First-principles data

- monoclinic hafnium(IV) oxide, (F_O–Ti_Hf) defect complex, 3-fold Hf-coordinated O site, mean distance 2.08 Å, total magnetic moment 1 μB for q = 0 and 2 μB for q = -1: HSE06 (remark: such values missed their lab check) structural relaxation energy of the q = 0 state from the atomic positions of the q = -1 state 0.98 eV, S (q = 0, from the q = -1 geometry) 16, accepting-mode phonon energy ħΩ for charge state 0, along the 0/-1 configuration coordinate 54 meV, structural relaxation energy of the q = -1 state from the atomic positions of the q = 0 state 0.90 eV, S (q = -1, from the q = 0 geometry) 16, accepting-mode phonon energy ħΩ for charge state -1, along the 0/-1 configuration coordinate 50 meV
- Ru(101̄0) covered with a layer of atomic O, 4.3 O atoms per nm²: r2SCAN+rVV10 on rescaled rev-vdW-DF2 geometries (remark: the same calculation in rev-vdW-DF2 missed its lab check on pure metals) reaction energy per O atom for H₂O(g) → O* + H₂(g), negative if exothermic -0.46 eV
- clean Si₀.₂₅Ge₀.₇₅(001)-2×1 slab, band of the scissor of SiH2 bonded to C and Si (one mode per cell) at the reacting site after the step SiH3CH3(g) → SiH2CH3* + H* (at the two atoms of one dimer (bare Si and bare Si)), cell covering 2.5 square nanometres: rev-vdW-DF2 (remark: not checked against measurements; the product may have lower forms) absolute IR intensity A per cell (E-field perpendicular to the surface) 2.9 km/mol
- the gas-phase silylation Ti(CH3)Cl3 + SiHCl3 → Ti(SiCl3)Cl3 + CH4: PW6B95-D3(BJ)//ωB97X-D3(BJ) (remark: not checked against measurements) singlet TS enthalpy relative to isolated reactants (T = 298 K) 111.0 kJ/mol
- diamond cubic Si (space group Fd-3m), Bi on Si's site next to Zn on Si's site, charge 0, spin 1/2, about Cs symmetry, nucleus: Si with 4 Si at 2.36 Å, 3.75 Å from the atom with the most spin, mean of 2 alike: PBEsol on HSE06 geometries (remark: probably depends on the cell's size) site spin magnetisation (Voronoi-cell integration) 0.023 electrons
- BaTiO₃-based perovskite alloy with 4 Y on the Ba sublattice and 4 Al on the Ti sublattice per 8 formula units, one special quasirandom structure, stress-free: LDA (remark: not checked against measurements) formation energy relative to 0.5 perovskite BaTiO₃ + 0.5 perovskite YAlO₃ 424.1 meV per formula unit
- Ru(acac)2(CO)2 adsorbed on Al-terminated RuAl(100) precovered with 14.9 Al per nm², 1.61 nm² cell, acac: acetylacetonate: rev-vdW-DF2 (remark: this method missed its lab check on clean surfaces; the program warned about an electronic state; an adsorbed state may be short-lived; the layer is metastable) adsorption energy E_ads (negative = bound) -1.50 eV
- the gas-phase dissociative ionization e⁻ + V(SiMe3)Cl3 → V(SiMe3)Cl2 + Cl⁺ + 2 e⁻: B2GP-PLYP-D3(BJ)//ωB97X-D3(BJ) (remark: not checked against measurements; spin-contaminated) minimum energy thermochemically required for the reaction at 0 K 16.51 eV
- substrate-free ZrO₂ film 6 cation layers thick, cut parallel to the (001) plane of the monoclinic P21/c crystal, 2×1 lateral cell (54 Å²), no adsorbates, 2 substitutional Sc at Zr sites and 1 V_O, dopants in the subsurface cation layer: r2SCAN on r2SCAN+rVV10 geometries (remark: the same calculation in r2SCAN+rVV10 missed its lab check; includes a move of the O vacancy to the surface; the doped film is only metastable with the dopants in the middle; includes a rearrangement of a face with the dopants in the middle) dopant segregation energy referenced to the mid-film site, negative when segregation is favored -0.296 eV per Sc
- aluminium nitride, Tc_Al, charge +1, spin 1/2, about Cs symmetry, nucleus: Tc with 4 N at 1.90 to 2.07 Å, part of the defect and with the most spin: HSE06 site spin magnetisation (Voronoi-cell integration) 0.798 electrons, s-projected spin magnetization within the atom's PAW sphere 0.004 electrons, p-orbital spin population in the atom's PAW sphere -0.002 electrons, Nd↑ − Nd↓ in the atom's PAW sphere 0.746 electrons
- InGaZnO4 (space group P2/m), Li on Zn's site next to interstitial F, Ga and Zn ordered in rows, charge +1, spin 3/2, about C1 symmetry, nucleus: F with 1 Li at 1.87 Å, 1 Ga at 1.92 Å and 1 Zn at 1.99 Å, part of the defect, 2.32 Å from the atom with the most spin: PBEsol on HSE06 geometries (remark: in a test radical the isotropic part was over 25% off the all-electron value) ¹⁹F isotropic hfc constant 7.98 MHz, anisotropic ¹⁹F hyperfine constant b (A∥ = a + 2b) -21.0 MHz
- cubic boron nitride (space group F4̄3m, No. 216), B primary knock-on atom (PKA), primary knock-on atom with 4 bonds to N, initial kinetic energy 117 eV, directed along [-1 1 0.2], 43° from head-on with a bonded neighbor, aimed 0.3 Å wide of the B atom 2.5 Å ahead, one 184-atom simulation at 0 K: r2SCAN molecular dynamics potential energy relative to the perfect crystal at 23.14 fs 65.34 eV, potential energy relative to the perfect crystal at 33.89 fs 85.89 eV, potential energy relative to the perfect crystal at 51.09 fs 78.41 eV, potential energy relative to the perfect crystal at 77.07 fs 69.66 eV, potential energy relative to the perfect crystal at 114.93 fs 62.19 eV, potential energy relative to the perfect crystal at 171.02 fs 53.01 eV
- α-quartz SiO₂(0001) slab with 9.7 F per nm² and 2.8 adsorbed HF per nm², removal of one surface atom as SiF4(g), simulation cell with a 1.44 nm² cross-section parallel to the surface: r2SCAN+rVV10 (remark: not checked against measurements; a rebuilt layer, which a real surface needn't reach; an upper bound) energy required for removal at the least strongly held site found, any ligands being taken from the surface 2.85 eV
- N diffusion into the Al/Rh-terminated RhAl(110) surface, 1.3 nitrogen atoms nm⁻², surface to subsurface (depth ≤ 2.15 Å), most stable site in each region: r2SCAN+rVV10 on rescaled rev-vdW-DF2 geometries (remark: not checked against measurements) overall activation barrier Ea (not ZPE-corrected) 2.06 eV
- amorphous Ga-Zn oxide (Ga:Zn = 1:1), O atom (bonded to 2 Ga and 2 Zn; to 1 Ga and 2 Zn without the defect; 2.93 Å from the defect) at an O vacancy (charge 0; the missing O was bonded to 3 Ga; nearest metals Ga at 1.6 Å, Ga at 1.7 Å, Ga at 2.4 Å, Zn at 3.0 Å and Zn at 3.4 Å): LAK on r2SCAN geometries (remark: such values missed their lab check; a learned potential made the glass) ¹⁷O quadrupolar coupling constant C_Q -1.98 MHz
- gaseous Al(NEt2), name: (diethylamido)aluminium: binary-encounter-Bethe (BEB) theory on G0W0 levels//ωB97X-D3(BJ) (remark: this method missed its lab check) maximum total electron ionization cross section σ_max 18.1 Å²
- amorphous SiO_x network with stoichiometry x = 1.5 (represented by Si₄₄O₆₆), one HF molecule, lowest-energy site in one cell, centered 2.63 Å from the nearest atom of the pristine glass, shortest contact H–O 1.70 Å: r2SCAN on r2SCAN+rVV10 geometries (remark: not checked against measurements; the glass is a bond-switching model) E_sol (vs. free gas, < 0 if bound) -0.45 eV
- Pca2₁ Hf₀.₅Zr₀.₅O₂ with 3.12% Y on cation sites and 1.56% H on anion sites, all stresses relaxed to zero, one SQS model Zr₁₆Hf₁₅YO₆₃H, homogeneous (not domain-wall) switching with polar and spacer layers swapped: PBEsol (remark: not checked against measurements; another path to the same state is lower) activation barrier for ferroelectric switching 99.6 meV per formula unit
- ZrS₂-supported ZrSSe layer (S-Zr-Se bottom to top) in AbC CbA registry, stacking sequence read from the bottom up, capital letters denote anions, lattice-matched by strain: r2SCAN+rVV10 (remark: not checked against measurements) energy difference relative to the AbC AcB stacking configuration 62.01 meV per unit cell, perpendicular distance between facing atomic planes of neighbouring layers 3.560 Å, Δφ (electrostatic potential in vacuum, above minus below) -53.3 mV
- a shorted capacitor of tetragonal (P4mm) PbTiO3 (001) between Cr(001) electrodes, 16 cation planes thick, ending in TiO2 below and PbO above, bcc Cr strained to fit the film, abrupt single-domain model: PBEsol on r2SCAN+rVV10 geometries (remark: not checked against measurements; carriers spilled into the film in r2SCAN+rVV10, so barriers and fields reflect a pinned band edge, not the interface; sensitive to the k-mesh; such voltages were far off in lab checks, mostly with the wrong sign) (φn^top − φn^bottom)/e at zero displacement field -0.15 V
- amorphous gallium zinc oxide with an atomic Ga:Zn ratio of 2:1, O atom (bonded to 3 Ga; 2.94 Å from the defect) at interstitial H (charge -1; as a hydroxyl; nearest metals Ga at 2.4 Å, Ga at 2.6 Å, Ga at 2.9 Å, Zn at 3.0 Å and Ga at 3.1 Å): HSE06 on r2SCAN geometries (remark: such values missed their lab check; a learned potential made the glass; metals trap two of the electrons) ¹⁷O quadrupolar coupling constant C_Q 5.84 MHz
- gas-phase dissociation WO2(OtBu)2⁺ → WO2(OtBu)⁺ + OtBu: ωB97M-V//ωB97X-D3(BJ) (remark: not checked against measurements) ΔE of dissociation at 0 K 3.74 eV
- interstitial Ga atom in Si-rich hydrogenated amorphous silicon nitride (a-SiN:H) containing 13 at.% H, net charge 0, mean of per-cell minimum-energy sites: r2SCAN+rVV10 on r2SCAN geometries (remark: not checked against measurements; the glass is a bond-switching model) solution energy referenced to bulk Ga 1.63 eV, dissolution energy with respect to a free Ga atom -1.40 eV
- adsorbate-free Ti (0001) facet, surface Ti atom (bonded to 2 H and 9 Ti, and to 2 C of the adsorbate; 0.5 Å above the adsorbate-free surface's top heavy atom) beside reacted SiMe3(NHSiMe3) (split into C6H12NSi2 (on Ti) and 7 × H (on Ti)), surface coverage 0.84 nm⁻²: r2SCAN+rVV10 (remark: other products may be lower) minimum bond distance r_min(Ti–H) 1.93 Å, longest Ti–H bond length 1.95 Å, min. Ti-Ti bond distance 2.84 Å, Ti-Ti bond length (max) 3.25 Å, minimum substrate–adsorbate bond length d(Ti–C) 2.13 Å, longest Ti–C(ads) bond length 2.14 Å